formula	space group	system	method	remark	result
Re2RhPt8	C2/m	-	BEEF-vdW	-	volume 16 Å^3/atom
Ga2MgN4Si	Pmn21	-	r2SCAN, with faces that a learned potential relaxed and DFT didn't	-	energy of formation of a 5 nm nanocrystal based on surface slabs optimised with an ML potential instead of DFT -0.794 eV atom⁻¹
Ge5STe4	Imm2	-	a search for surface states (r2SCAN+rVV10)	a narrow gap among heavy atoms, without spin-orbit coupling	computed extent of unoccupied surface states into the band gap 0.00 eV; computed in-gap extent of occupied surface states above the bulk VBM 0.04 eV; computed portion of the bandgap spanned by surface states 0.04 eV
S2TeZn3	Cmc21	-	HSE06	-	computed energy gap 2.9 eV
As2CuSmZn	P3m1	-	r2SCAN	4f moments left out	net spin moment 0.0 μ_B/atom
B2KPt6Tl	P6/mmm	-	r2SCAN+rVV10	-	volume 16 Å^3/atom
FLa2N	R-3m	-	r2SCAN	-	net spin moment 0.0 μ_B/atom
MgMoO12P3Ti	R3c	(11-20)-oriented surface	r2SCAN+U	-	surface energy per unit area 1.3 J/m^2
CaAs	P-62m	-	r2SCAN+rVV10	-	modulus of rigidity (G) 33 GPa; Young's modulus 82 GPa
Ba5Zn5In	P-6m2	-	r2SCAN	-	net spin moment 0.0 μ_B/atom
CuGeSiP3	Cm	(20-1) surface	r2SCAN	-	surface energy per unit area 0.8 J/m^2
MoO12Te3Y2	Pnma	neutral vacant O site (Va_O)	r2SCAN+rVV10	-	vacancy-induced change in total magnetic moment 0.00 μ_B